Simulation summary

Calculations on As replacing Si at the (211) twin in C11b-structured MoSi2 (1 solute atom per 0.85 nm²) with PBEsol (remark: not checked against measurements) yield a minimum segregation energy over all sites, relative to a substitutional site in bulk MoSi2 (negative if bound) of -0.45 eV.